RuSi (space group Pm-3m), added Ag atom, having taken the site of one Si, which it pushed off
functional: r²SCAN
local magnetic moment on Ag: 0 μ_B
relaxation volume: 29.0 Å^3
shortest silver-silicon distance: 2.63 Å
shortest silver-ruthenium distance: 2.67 Å